DFT results

1. Ba5Co4MnO14 (No. 4): r2SCAN+U cell volume per atom 13.8 Å^3/atom
2. Ca2Rh4InGa3 (P-4m2): DFT (r2SCAN) volume-normalised absorption cross-section of a small spherical particle in water over 400–700 nm 23 μm²/μm³, volume-normalised absorption cross-section of a small spherical particle in water over 700–1350 nm 5.2 μm²/μm³
3. EuMnSbF (P4/nmm): DFT (r2SCAN) maximum spin moment within an atomic sphere 6.73 Bohr magnetons
4. Ti4Sb (No. 74): DFT (r2SCAN) Fermi-level DOS including spin-orbit effects 0.76 per eV per atom